An O atom (neighbours Ga at 1.83 Å (which has 3 O), Zn at 1.92 Å (4 O), In at 2.08 Å (5 O); 2.78 Å from the defect) at an O vacancy (charge +1; the missing O was bonded to 2 Ga and 1 Zn; nearest metals Ga at 1.6 Å, Zn at 1.7 Å, Ga at 2.1 Å, Zn at 3.6 Å and Zn at 3.6 Å) in amorphous phase of InGaZnO4 (3 K/ps quench) was studied in r2SCAN (remark: not checked against measurements; a learned potential made the glass; this form is never the stable one in HSE06), where its ¹⁷O isotropic hfcc equals -32.5 MHz, its oxygen-17 principal hyperfine parameter A of smallest magnitude equals -23.1 MHz, its principal ¹⁷O HFCC (middle in magnitude) equals -23.5 MHz and its oxygen-17 principal hyperfine parameter A of largest magnitude equals -51.0 MHz.